DFT results

* amorphous SiO2 with a surface OH density of 4.1 nm⁻², reaction (O)2Al(OiPr)* + H2O → (O)2Al(OH)* + iPrOH (co-reactant's ligand exchange; following O-H* + AlMe2(OiPr) → O-AlMe(OiPr)* + CH4 and then O-H* + O-AlMe(OiPr)* → (O)2Al(OiPr)* + CH4; the grafted Al is bonded to two O, one OH and one Si of the surface), calculated in a cell of 1.45 square nanometers: rev-vdW-DF2//r²SCAN+rVV10 (remark: r2SCAN+rVV10 missed its lab check on barriers; one patch of a glass that a learned potential made) forward barrier from the adsorbed state 0.34 eV, energy of the transition state with respect to the infinitely separated reactants -0.85 eV, reverse barrier from the adsorbed products 0.60 eV, overall barrier Eb (biggest climb from any state to a downstream state, up to and including desorption) 1.71 eV
* zincblende AlAs, interstitial H (H_i), net magnetization 1 μB (q = 0), 0 μB (q = -1): HISS (remark: one charge is never the lowest (negative U); this method missed its lab check) trap level Et − Ev (0/-) 0.65 eV, trap depth Ec − Et (0/-) 1.73 eV